Calculated properties

Q: What does SevenNet-l3i5 (machine-learned potential) give for GeSe₂ in I4/mcm?
A: The cell volume per atom is 23 Å³ per atom.

Task: estimate the GGA-PBEsol result for MoNbGe₄ in C2/m.
Answer: DOS within ~0.2 eV of E_F 0.312 states/eV per atom, Voigt–Reuss–Hill shear modulus 131.1 GPa, E_VRH 311.6 GPa, ν_H 0.189, longitudinal sound velocity v_l (polycrystalline) 6.294 km s⁻¹ and transverse elastic wave velocity in the polycrystal 3.899 km s⁻¹